First-principles data

formula & symmetry & system & theory & remark & result \\
\hline
otherwise clean Ge(001)-2×1, strained by +1.5% in its plane & - & reaction PH2* → PH* + H* (decomposition of an adsorbed fragment; the group's H moves to a surface Ge atom that is two bonds from its site, and its P atom bonds to a surface Ge atom that is two bonds from its site) at the two atoms of one dimer (Ge-PH2 and Ge-H), 2.64 nm² cell & rev-vdW-DF2//r2SCAN+rVV10 & not checked against measurements & ΔE to the best-site product found 0.04 eV \\
atomistic model 2 of the all-amorphous SiO2-on-InGaZnO4 stack & - & In atom (bonded to 5 O at 2.05 to 2.16 Å; 3.0 Å from the defect's centre; 1.3 Å into the amorphous InGaZnO4 from the interface) at an O vacancy with added H (charge +1; 0.1 Å into the amorphous SiO2 from the interface) in a stack & PBEsol ΔSCF on HSE06 geometries & atoms' shifts narrowly missed their lab check; one small model of the interface; includes a wider rearrangement of the stack & ΔBE(In 3d) vs. the interior mean of defect-free amorphous InGaZnO4 0.53 eV; initial-state In 3d CLS vs. the mean line of the defect-free a-InGaZnO4 interior 0.38 eV; total minus initial-state In 3d BE shift, both measured from the mean line inside the amorphous InGaZnO4 with the defect absent 0.15 eV \\
HF2⁻/NH4⁺ attack on the Si–N bond of Si(OSiH3)(NH2)2–NHSiH3 (SiON cluster model) in water & - & reactants plus 3 explicit H2O, preformed etchant complex conc. 1 M, associative mechanism & PBE0-D3(BJ)/SMD//B3LYP-D4 & this method missed its lab check & free energy of the pre-reaction complex with respect to the isolated reactants at 25 °C 15.5 kJ/mol; Gibbs energy of activation Δ‡G for TS1 measured from the isolated reactants (formation of the Si-F bond, 25 °C) 24.8 kJ/mol; Gibbs energy change from the separated reactants to the first intermediate (adduct) at 25 °C -33.4 kJ/mol; free energy of the second transition state (2 hydrogen transfers) with respect to the isolated reactants at 25 °C -7.0 kJ/mol; relative Gibbs energy of the adduct INT2 (25 °C, separated reactants as zero) -28.0 kJ/mol; Gibbs free energy of TS3 (Si-F bond formation) relative to the separated reactants at 25 °C 1.9 kJ/mol \\
metathesis reaction RuF5 + BCl3 → RuClF4 + BCl2F in the gas phase & - & - & CCSD(T)//ωB97X-D3(BJ) & not checked against measurements & ΔrH(298 K) -130.8 kJ/mol \\
decomposition of adsorbed SiHN(CH3)2 to adsorbed N(CH3)2 and adsorbed SiH on Si/Ti-terminated Ti5Si3(0001) & - & - & harmonic transition-state theory on rev-vdW-DF2 & this method missed its lab check on barriers; the program warned about an electronic state & log10(k1/s⁻¹), forward step, T = 200 °C 3.5; log10(k1/s⁻¹), forward step, T = 300 °C 5.3; log10(k1/s⁻¹), forward step, T = 400 °C 6.6; log10 of the backward rate constant in site⁻¹ s⁻¹ at 300 °C and unit coverages 4.2 \\
C11b MoSi2(110) / 4 atomic planes of bcc W(110) / C11b MoSi2(110) junction & - & stack listed bottom to top, 4:10:4 surface unit cells, maximum strain 0.7%, twist between close-packed rows of successive crystals 4° then 4° & r²SCAN & an idealized interface & net Bader charge per unit area on the bottom MoSi2 layer -1.4 e/nm²; areal Bader charge density of the W 2.9 e/nm²; areal net Bader charge of the upper MoSi2 -1.4 e/nm² \\
a-InZnO (In:Zn = 1:2) & - & Zn atom (with a share of the trapped electrons; neighbours O at 1.90, 2.03 and 2.09 Å; nearest metal Zn at 2.43 Å; 2.95 Å from the defect) at interstitial H (charge -1; as a hydroxyl; nearest metals Zn at 2.5 Å, Zn at 2.5 Å, In at 2.7 Å, In at 2.9 Å and Zn at 3.0 Å) & HSE06 on r2SCAN geometries & such values missed their lab check; a learned potential made the glass; it may ionize in a larger cell; metals trap two of the electrons, and in HSE06 such forms are almost never as stable as charge +1; includes a lasting rearrangement of the glass & ⁶⁷Zn quadrupolar coupling constant C_Q -19.7 MHz; asymmetry ηQ of the quadrupole coupling tensor 0.63 \\
NH2 adsorbed on Ru(10-15) precovered with 1.8 acac per nm² & - & 1.69 nm² cell, acac: acetylacetonate & rev-vdW-DF2 & - & net QTAIM charge on the adsorbate -0.32 e; change in work function due to adsorption 0.24 eV; maximum harmonic vibrational wavenumber of the adsorbate 3429 cm^-1 \\
reaction I2* → 2 I* on Ru/Si-terminated CsCl-type RuSi(110) & - & - & optB88-vdW//rev-vdW-DF2 & the same calculation in rev-vdW-DF2 missed its lab check; no saddle, as the path falls straight to the products; a reactant or product has no intact minimum & apparent barrier along the proposed path, referenced to the gas-phase reactant -1.22 eV \\
cadmium selenide (CdSe) & F-43m & (111) surface plane, 21.2 Å thick slab, stepped cut, 8.67 × 8.67 Å surface cell, γ = 60°, topmost Cd atom on one of the two faces & r²SCAN & may depend on the slab's thickness & net Bader charge, the lower of its 2 different values 0.74 e; Bader partial charge QB (max. of 2 distinct values) 0.81 e; nearest-neighbor Cd–Se distance (smaller of 2 distinct values) 2.561 Å; nearest-neighbor Cd–Se distance (larger of 2 distinct values) 2.615 Å \\
Dy2O3 & Ia-3 & N on O's site & r2SCAN with HSE06 band edges & a further charge may be stable; this method missed its lab check & highest stable charge q 4 e \\
Pca2₁ ZrO2 with 6.25% K on cation sites, compensated by vacancies on 4.69% of O sites & - & zero external stress, single Zr30K2O61 SQS cell, concerted ferroelectric switching via tetragonal geometry & r2SCAN+rVV10 & not checked against measurements; a more distorted form of the stress-free polar phase is lower; the tetragonal structure is distorted; the reversed state isn't stable & energy barrier to the tetragonal phase 19.5 meV per formula unit \\
substitutional Al on the Si site in an a-HfO2/a-SiO2 stack between TiN(001) electrodes with an excess of 1.7 O per nm² & - & 9.9 Å from the electrode's outer plane at interface 2 (with the amorphous SiO2) and 0.9 Å from the boundary between the oxides, in the amorphous SiO2, at a site bonded to 4 O, 8.6×10¹³ per cm² & LAK & one site in one model & defect charge state in electronic equilibrium with the electrode -1 e; number of electrons the electrode gains from the defect, from Bader analysis -0.40; net atomic charge of Al from Bader analysis 2.60 e \\
Al2SbAs & P-4m2 & Zr on Al's site, an ordered alloy & r2SCAN+rVV10 with HSE06 band edges & a further charge may be stable; this method missed its lab check & highest stable charge q 1 e; lowest charge state that is stable 0.00 e \\
P solute at the Σ13 (510)/[001] symmetrical tilt grain boundary of fcc Cu & - & 1 solute atom per 0.98 nm² & r²SCAN & only its sign was checked against measurements & free-surface minus interface segregation energy per solute atom (Rice-Wang, negative = embrittling), with the most stable site on either fracture surface -0.81 eV; W_sep(segregated) − W_sep(clean), solute at the lowest-energy site on either fracture surface -0.13 J/m^2 \\
Si(100)-(2×1), with one H on each dimer atom & - & etch step (*Si)2(*SiH)SiH + HCl(g) → (*Si)2SiHCl + *SiH2 (HCl breaking the Si-Si dimer bond; doped with P; P in place of a subsurface Si, two bonds from the site), 1.18 nm² cell & transition-state theory on r2SCAN+rVV10 & this method missed its lab check on barriers; a state is metallic, and so sensitive to the k-mesh; for very heavy doping, and the dopant's effect is uncertain by about 0.1 eV & log base 10 of the per-second reaction rate constant of the adsorbed species at 25 °C -7.0; log base 10 of the per-second reaction rate constant of the adsorbed species at 250 °C 1.5 \\
amorphous TiSi2O6 & - & one Ne atom, at one cell's bottleneck, in a ring of 1 Ti, 7 Si and 8 O atoms, centred 1.75 Å from the nearest atom of the undisturbed glass, closest contact Ne to O 2.46 Å & rev-vdW-DF2 on r2SCAN+rVV10 geometries & not checked against measurements; a learned potential made the glass & Ea for permeation (highest transition state on the easiest route through the glass vs. the free gas) 0.53 eV; energy barrier for diffusion along the easiest path through the glass (highest point minus lowest-energy site) 0.63 eV \\
N2H4 adsorbed on the bare (111) facet of Pd & - & associative (non-dissociative) adsorption at 0.95 nm⁻² & RPBE & the same calculation in r2SCAN+rVV10 missed its lab check & E_slab+ads − E_slab − E_ads,free -0.56 eV \\
rhenium (Re) & P63/mmc & unsupported Ø 1.25 nm nanowire with [2-1-10] axial orientation, made, 23 atoms per unit cell, T = 300 K, transport along the wire axis & RPBE on rescaled r2SCAN geometries & not checked against measurements & ballistic Landauer conductance at μ − EF = -0.2 eV 17.1 G₀; ballistic Landauer conductance at μ − EF = -0.1 eV 16.0 G₀; ballistic Landauer conductance at μ − EF = +0.1 eV 18.2 G₀; ballistic Landauer conductance at μ − EF = +0.2 eV 17.3 G₀ \\
cubic gallium phosphide & - & Te atom occupying a P lattice site neighboring a P vacancy defect (Te_P–Vac_P), lowest-energy configuration for each charge state & HSE & not checked against measurements & V_rel (q = +2, EF = VBM) 12.2 Å³; relaxation volume in charge state +2 with the Fermi level at the conduction band minimum 5.8 Å³; minimum dE_f/dε over defect orientations for biaxial tensile strain in the (001) plane, q = +2, EF at the VBM -101 meV/%; upper bound over defect orientations of the formation energy change per unit tensile biaxial strain in the (001) plane, charge +2, Fermi level at VBM -27 meV/%; strain sensitivity of the defect formation energy under [110] uniaxial tensile stress, signed minimum over orientations (q = +2, Fermi level at VBM) -64 meV/%; max. dE_f/dε over orientations (uniaxial stress ∥ [110], tensile ε > 0, q = +2, EF = E_VBM) 37 meV/% \\
Si₂Ge≡Si• defect at the SiO2/Si0.75Ge0.25(110) interface, Si0.75Ge0.25 pseudomorphic to Si & - & 0.8 Å into the Si0.75Ge0.25 from interface 2, total charge 0, reaction: Si• + H2O → Si-OH + H & RPBE & one path at one site in one model; the bonds that change differ from those named; the released atom ends up bonded, not free; not checked against measurements & transition-state energy, ETS, with the bare neutral dangling bond and H2O in the gas phase as the energy zero 1.47 eV; EFS relative to neutral DB + H2O(g) 1.15 eV \\
beta-Si3N4 & P63/m & Rh on Si's site, charge -1, spin 1, about C1 symmetry, nucleus: N with 2 Si at 1.66 Å and 1 Rh at 1.99 Å, 1.99 Å from the atom with the most spin & r2SCAN on HSE06 geometries & - & ¹⁴N nuclear quadrupole coupling constant -1.56 MHz; atomic spin population (Voronoi partitioning) 0.139 electrons \\
a-SiO2 (4.1 OH/nm²) & - & Nb atom (in Cl3Nb; bonded to 3 Cl, and to 2 O of the surface) of the adsorbed product of the step O-H* + O-NbCl4* → (O)2NbCl3* + HCl (earlier: NbCl5 binds at O-H and loses Cl as HCl), surface coverage 0.69 nm⁻² & r2SCAN on r2SCAN+rVV10 geometries & one small patch, and a learned potential made the glass; the surface is metastable, as it has a lower form; the product may have lower forms; less sure, as electrons probably drifted into a level that the hole pulls down & QTAIM charge of Nb in the presence of the core hole, including the hole's charge 2.39 e; increase in the adsorbate's Bader electron population with the core hole (an overestimate of the charge transfer) 0.52 \\
S diffusion along the Si-terminated 3C-SiC(111)/Ir(111) coincidence interface & - & 4:3 heterointerface supercell, azimuthal angle 30°, misfit strain of 1.9% and 1.9% accommodated in SiC & r²SCAN & this method missed its lab check; an idealized interface & diffusion activation energy along [-101], including any defect formation 2.48 eV; diffusion activation energy along [1-21], including any defect formation 2.48 eV; change in diffusion activation energy from bulk to boundary (direction of lowest activation energy) -0.23 eV; activation energy in the easiest direction minus the bulk value, plus the segregation energy -1.46 eV \\
gas-phase protolysis Mo((CH3)3CN)2Cl2 + HI → Mo((CH3)3CN)2ClI + HCl & - & - & ωB97X-D3(BJ) & - & Mo–I internuclear separation for the new bond in the first-listed product 2.61 Å; Mayer bond order between the newly bonded Mo and I atoms in the first product 1.04; Hirshfeld charge of Mo in the first product 0.64 e; length of the new hydrogen–chlorine bond in the second reaction product 1.28 Å; Mayer bond order of the second product's new hydrogen–chlorine bond 0.99 \\
interstitial hydrogen in amorphous indium tin zinc oxide (In:Sn:Zn = 1:1:1) & - & - & HSE06 (relaxed in HSE06) & a learned potential made the glass; not checked against measurements; the RPA puts such levels lower in energy; some of its traps are shallow in r2SCAN, and may ionise in a larger cell & standard deviation of the (+1/-1) charge transition level over sites 0.25 eV; SD of the (+1/-1) CTL over sites, with any downhill hop taken in both charge states 0.27 eV \\
gas-phase reaction Cu[MeC(NMe)2] + OH → Cu(CH3NC(CH2)NCH3) + H2O & - & Me-amd: N,N'-dimethylacetamidinate & ωB97X-D3(BJ) & - & length of the reacting C–H bond in the first reactant 1.10 Å; BO_Mayer(C–H) of the reacting bond in reactant 1 0.94; Hirshfeld atomic charge on copper in reactant 1 0.38 e; first-reactant Hirshfeld net charge on the reacting C -0.11 e \\
α-PdCl2(110) & - & reaction PdH* + Cl* + H2(g) → PdH2* + HCl(g) at a top Pd atom (originally bonded to 4 Cl), 1.55 nm² cell & r2SCAN+rVV10 & not checked against measurements; a state may be metastable & ΔE of ligand uptake 0.95 eV \\
vanadium disilicide (VSi2) & P6222 & diffusion of interstitial S, kick-out of Si by S, rate-limiting saddle for 3D diffusion, S coordinated by 2 V + 3 Si & r²SCAN & rough, from a coarse k-mesh & relaxation volume 23.6 Å³ \\
gas-phase protolysis Rh(C2H4)2(acac) + N2H4 → Rh(NH2NH)(C2H4)2 + Hacac & - & Hacac: acetylacetone (enol), acac: acetylacetonate & ωB97M-V//ωB97X-D3(BJ) & this method missed its lab check on activation energies; the saddle lies below the separated products; a lower saddle may exist & enthalpy of activation at 298 K (singlet pathway, from separated reactants) 86.3 kJ/mol \\
hydroxylated α-Al2O3(0001) slab carrying 15.3 bridging OH groups per square nanometer of surface & - & C atom (in a molecule with no bond to the surface; bonded to 3 H and C) of intact adsorbed SiMe3(OEt), surface coverage 0.73 nm⁻² & r2SCAN ΔSCF on r2SCAN+rVV10 geometries & its lab check passed, but had no case like this & C 1s core-level binding energy (CLBE, from the surface's pre-adsorption vacuum level, aligned to one measured peak) 289.70 eV \\
interstitial F at the coincidence interface of Pnma NiSi(010) with Ta-terminated WC-type TaN(0001) & - & one solute atom per 1.42 nm², matched at 5:19 surface cells, rotated by 7.4°, TaN strained by 3.5% and -3% & GGA-PBEsol & the same calculation in r2SCAN missed its lab check; an idealized interface, with no sites tried inside the TaN; the conductor would break within itself first & ΔW_sep per solute atom (Rice-Wang), solute on the TaN fracture surface, negative for embrittlement -3.25 eV \\